DFT results

Calculations on YCl3 in P63/m (at 2 GPa) with vdW-DF-C09 (remark: doubtful) yield a mh* (harmonic average over directions) of 2.109 m0.
With r2SCAN meta-GGA, we obtain for LaNaO₆Sn₂ in P4/mmm, No. 123 (remark: doubtful) a mh* (harmonic average over directions) of 2.163 m0.
With DFT (PBEsol), we obtain for Al₃GaO₈Zn₂ in R3̄m, No. 166 (remark: doubtful) a mh* (harmonic average over directions) of 0.822 m0.
With DFT-LDA, we obtain for CdO₇Zn₆ in Imm2, No. 44 ((010) biaxial strain, ε∥ = +2.4%, ε⊥ = 0) (remark: doubtful: the gap is so narrow that the bands may be inverted) a mh* (harmonic average over directions) of 0.173 m0.
With PBE+D3, we obtain for chalcopyrite MgP₂Si (+1.5% biaxial strain parallel to (001)) a mh* (harmonic average over directions) of 0.326 m0.
Calculations on In4Se3S in P3m1 with r2SCAN+D4 yield a mh* (harmonic average over directions) of 0.217 m0.
With DFT (PBEsol), we obtain for rhombohedral AlBiO₃ (+2.4% strain applied along the [0001] axis) (remark: doubtful) a mh* (harmonic average over directions) of 2.039 m0.
Calculations on double perovskite Cs2AgInF6 in Fm-3m with DFT (PBEsol) (remark: doubtful) yield a mh* (harmonic average over directions) of 1.906 m0.
With DFT (PBEsol), we obtain for monoclinic GaInO₃ (-3% biaxial strain parallel to (001)) (remark: doubtful) a mh* (harmonic average over directions) of 2.198 m0.
Calculations on SSeW in P3m1, No. 156 (+1.5% axial strain along [112̄0] at fixed cross-section) with PBE+D3(BJ) yield a mh* (harmonic average over directions) of 0.722 m0.
With r2SCAN meta-GGA, we obtain for PbSeSn₂Te₂ in P3m1, No. 156 a mh* (harmonic average over directions) of 0.077 m0.
With DFT (PBEsol), we obtain for rutile (O₂Ti) a mh* (harmonic average over directions) of 2.891 m0. Measurements on O2Ti (anatase, I41/amd) find a hole mass of 0.8 m_e (298 K).
With r2SCAN meta-GGA, we obtain for a 2D form of PtSSe₃Zr a mh* (harmonic average over directions) of 0.352 m0.
Calculations on Cs₂N₂TeZn₃ in P6/mmm, No. 191 with DFT (PBE) yield a mh* (harmonic average over directions) of 0.507 m0.
With DFT (PBE), we obtain for Sc2InN3 in P-3m1 (+2.4% shear strain between [0001] and [1-100]) a mh* (harmonic average over directions) of 0.416 m0, an energy relative to the unstrained structure of 2.339 meV/atom and a τ of 2.601 GPa.
Calculations on NbO₈ScSi₂ in I4̄m2, No. 119 with RPBE yield a mh* (harmonic average over directions) of 2.468 m0.
With DFT (PBEsol), we obtain for wurtzite CdTe a mh* (harmonic average over directions) of 0.166 m0. As measured, CdTe (F-43m) has a hole mass of 0.72 m_e.
With optB86b-vdW, we obtain for B₃GaN₂P₂ in Pmm2, No. 25 a mh* (harmonic average over directions) of 0.424 m0.
Calculations on AlGaIn₂N₄ in P3m1, No. 156 (+1.6% axial strain along [112̄0] at fixed cross-section) with DFT (PBEsol) yield a mh* (harmonic average over directions) of 0.247 m0, an energy relative to the unstrained structure of 2.479 meV/atom and an axial stress under uniaxial loading (tensile positive) of 3.949 GPa.
Calculations on CdGeMgO₆Sn in R3, No. 146 (-1% strain applied along the [11̄00] axis) with DFT (PBEsol) yield a mh* (harmonic average over directions) of 1.929 m0, an energy relative to the unstrained structure of 0.848 meV/atom and an axial stress under uniaxial loading (tensile positive) of -2.428 GPa.
Calculations on GaInO₆Y₂ in P6̄m2, No. 187 with DFT (PBEsol) yield a mh* (harmonic average over directions) of 1.151 m0.
Calculations on ordered Mg₀.₅Cd₀.₅S in R3m, No. 160 with r2SCAN meta-GGA yield a mh* (harmonic average over directions) of 0.518 m0.
With r2SCAN+rVV10, we obtain for GaInS₆Sc₂ in Cm, No. 8 (-2% biaxial strain parallel to (001)) a mh* (harmonic average over directions) of 0.650 m0.
With DFT (PBEsol), we obtain for hexagonal La2O2S in P-3m1 (+2.4% uniaxial strain along [0001]) a mh* (harmonic average over directions) of 1.363 m0, an energy relative to the unstrained structure of 4.141 meV/atom and an axial stress under uniaxial loading (tensile positive) of 2.993 GPa.
With DFT (PBE), we obtain for HfMg₂O₆Zr in P4/mmm, No. 123 (remark: doubtful) a mh* (harmonic average over directions) of 1.861 m0.
Calculations on ordered In₀.₈Al₀.₂P in Imm2, No. 44 (-2.4% biaxial strain parallel to (100)) with DFT (PBE) yield a mh* (harmonic average over directions) of 0.185 m0, an energy relative to the unstrained structure of 12.28 meV/atom and a mean in-plane normal stress in the tension-positive convention of -3.215 GPa.
Calculations on O₆Pb₂SnZr in Cm, No. 8 with DFT (PBE) (remark: doubtful) yield a mh* (harmonic average over directions) of 1.776 m0.
With DFT (PBE), we obtain for MgZn5S6 in Cm (at 8 GPa) a mh* (harmonic average over directions) of 0.510 m0.
Calculations on GeSn3S5Se3 in Pm with DFT-LDA (remark: doubtful) yield a mh* (harmonic average over directions) of 0.684 m0.
Calculations on Li2MgSi2O6 in R-3 (at 3 GPa) with PBE+D3 yield a mh* (harmonic average over directions) of 2.572 m0.
Calculations on Ge8SSe7 in Cm (+2.4% biaxial strain in the (001) plane) with rev-vdW-DF2 (remark: doubtful) yield a mh* (harmonic average over directions) of 0.488 m0.
With mBJ, we obtain for Al₂Ga₃InN₆ in Cm, No. 8 (-1% biaxial strain parallel to (001)) (remark: doubtful) a mh* (harmonic average over directions) of 0.830 m0.